Calculations on the reaction In* + 3 F* + 2 NH3(g) → In vacancy + InF3(NH3)2(g) at a top In atom (originally bonded to 3 O and 3 F) on fluorinated (111) facet of bixbyite In2O3 carrying 3.4 F per square nanometre (simulation cell with a 1.78 nm² cross-section parallel to the surface) with rev-vdW-DF2//r²SCAN+rVV10 (remark: not checked against measurements) yield an overall reaction energy per removed atom of 3.09 eV.

Calculations on the reaction Hf* + 4 F* + 4 HI(g) → Hf vacancy + HfI4(g) + 4 HF(g) at a top Hf atom (originally bonded to 6 F) on non-crystalline HfF4 (simulation cell with a 1.39 nm² cross-section parallel to the surface) with r²SCAN+rVV10 (remark: this method missed its lab check on which materials etch; one site of one small amorphous model) yield an overall reaction energy per removed atom of 4.30 eV.

Calculations on the reaction Al* + 3 F* + 2 PMe3(g) → Al vacancy + AlF3(PMe3)2(g) at a top Al atom (originally bonded to 3 O and 3 F) on fluorinated α-Al2O3 (0001) surface with an F coverage of 15.3 nm⁻² (simulation cell with a 1.37 nm² cross-section parallel to the surface) with HSE06-D3(BJ)//r²SCAN+rVV10 (remark: not checked against measurements) yield an overall reaction energy per removed atom of 2.30 eV.

Calculations on the reaction Hf* + 4 Cl* + PEt3(g) → Hf vacancy + HfCl4(PEt3)(g) at a top Hf atom (originally bonded to 4 O and 3 Cl) on chlorinated monoclinic HfO2(-111), with 9.2 Cl per nm² (1.31 nm² cell) with r²SCAN+rVV10 (remark: not checked against measurements; includes the strain of a crowded layer; may include a rearrangement of the surface) yield an overall reaction energy per removed atom of 0.37 eV.

Calculations on the reaction Al* + 3 F* + 2 Sn(acac)2(g) → AlF(acac)2(g) + 2 SnF(acac)(g) at the added Al atom (originally bonded to 5 F) on α-AlF3(01-12) with one extra AlF3 formula unit (simulation cell with a 1.92 nm² cross-section parallel to the surface) with HSE06-D3(BJ)//r²SCAN+rVV10 (remark: r2SCAN+rVV10 missed its lab check on which materials etch) yield an overall reaction energy per removed atom of 1.64 eV.

With ωB97M-V//r²SCAN+rVV10, we obtain for the reaction Zr* + 4 F* + 2 Sn(acac)2(g) → Zr vacancy + ZrF2(acac)2(g) + 2 SnF(acac)(g) at a top Zr atom (originally bonded to 6 F) on non-crystalline ZrF4 (simulation cell with a 1.39 nm² cross-section parallel to the surface) (remark: r2SCAN+rVV10 missed its lab check on which materials etch; one site of one small amorphous model) an overall reaction energy per removed atom of 2.08 eV.

With RPBE//r²SCAN+rVV10, we obtain for the reaction Ga* + 3 F* + 2 Hacac(g) → Ga vacancy + GaF(acac)2(g) + 2 HF(g) at a top Ga atom (originally bonded to 5 F) on GaF3(01-12) at its fivefold site (2.01 nm² cell) (remark: r2SCAN+rVV10 missed its lab check on which materials etch) an overall reaction energy per removed atom of 1.84 eV.

Calculations on the etch reaction CoCl2(s) + en(g) → CoCl2(en)(g) (en = ethylenediamine) of periodic bulk crystal of CoCl2 [R-3m] with rev-vdW-DF2//r²SCAN+rVV10 (remark: only r2SCAN+rVV10 has a lab check's verdict) yield an overall reaction energy per removed atom of -0.04 eV.

Calculations on the reaction Zr* + 4 F* + 2 Zn(C2H5)2(g) → ZrF2(C2H5)2(g) + 2 ZnF(C2H5)(g) at the added Zr atom (originally bonded to 6 F) on β-ZrF4(100) with one added ZrF4 unit (1.54 nm² cell) with r²SCAN+rVV10 (remark: this method missed its lab check on which materials etch) yield an overall reaction energy per removed atom of 4.37 eV.

Calculations on the reaction Zn* + 2 F* + SiI4(g) → Zn vacancy + ZnFI(g) + SiFI3(g) at a top Zn atom (originally bonded to 5 F) on ZnF2 surface with (110) orientation (simulation cell with a 1.65 nm² cross-section parallel to the surface) with r²SCAN+rVV10 (remark: this method missed its lab check on which materials etch) yield an overall reaction energy per removed atom of 2.52 eV.

Calculations on the reaction Mn* + 2 Cl* + pyridine(g) → Mn vacancy + MnCl2(py)(g) (py = pyridine) at a top Mn atom (originally bonded to 5 Cl) on MnCl2 surface with (10-14) orientation (simulation cell with a 1.58 nm² cross-section parallel to the surface) with RPBE//r²SCAN+rVV10 (remark: not checked against measurements) yield an overall reaction energy per removed atom of 0.21 eV.

Calculations on the etch reaction MgCl2(s) + Hacnac(g) → MgCl(acnac)(g) + HCl(g) (acnac = 4-iminopent-2-en-2-olate) of bulk MgCl2 [R-3m] with HSE06-D3(BJ)//r²SCAN+rVV10 (remark: only r2SCAN+rVV10 has a lab check's verdict) yield an overall reaction energy per removed atom of 2.34 eV.